Simulation summary

1. ⅔ P + ⅓ Cl on Si(111) at +1.2% strain: VASP (PBE) (remark: counted from the hydrogen-terminated face) change in surface stress (Δf) 3.44 N/m